First-principles data

| Formula | Space group | Theory | net magnetic moment μ [μ_B/atom] |
|---|---|---|---|
| LiMgBN2 | I-4m2 | rev-vdW-DF2 | 0.00 |
| PdPt9Sb2Se6 | P1 | DFT-r2SCAN | 0.00 |